DFT results

Crystal	Space group	Method	Result
TiCo2Al5	P2/m	PBEsol	minimum optical phonon frequency ω_min at the Γ point (imaginary modes negative) -66.40 1/cm
Ga5Pt2	R-3m	PBEsol	formation energy -0.46 eV atom⁻¹